With DFT (PBE), we obtain for MoRuCoPtSi8 (space group P2/m) (remark: doubtful: the cell and its end members may not have kept one structure) a ΔE_mix vs. P2/m Ru2CoPtSi8 and P2/m Mo2CoPtSi8 of 23.36 meV atom⁻¹.

With WC, we obtain for the (0001) surface of GaAlO3 (space group R-3) (8.9 Å film) (remark: doubtful: it includes the strain energy of another functional's geometry) a surface formation energy of 1.5 J/m^2.

With DFT (PBE), we obtain for SrCaPCl (space group P4/mmm) (remark: doubtful: the gap is so narrow that the bands may be inverted) a reciprocal of the direction-averaged inverse hole effective mass of 0.168 mₑ.

With PBE0@PBE, we obtain for a sheet of InGaSe2 (space group R3m) (2 layers) a computed E_gap of 2.3 eV.

With revPBE, we obtain for Bi substituting for Ge in Si4C2SnGe (space group Pm) (1 in 4) (remark: doubtful: the moment doesn't fit the electron count, so bands are partly filled on this k-mesh) a total spin moment m_s of the cell of 0.814 Bohr magnetons and a largest on-site spin moment of 0.077 Bohr magnetons.

With PBE+D3(BJ), we obtain for the (010) surface of Zn2SSe (space group Pmc21) (20.2 Å film) a computed direct band gap of 1.716 eV.

With HSE06@PBE, we obtain for Si3As3N (space group P6_3/m) a computed E_gap of 0.8 eV.

Calculations on Ta substituting for W (site 2 of 3) in W3MoO12 (space group P4mm) (1 in 6) with DFT (PBE) yield a lattice parameter a of 5.377 angstrom, a cell parameter along the c axis of 8.026 angstrom, an average distance from the dopant site to its 5 nearest neighbors of 1.939 angstrom and a volumetric strain based on volume per atom of 0.798 %.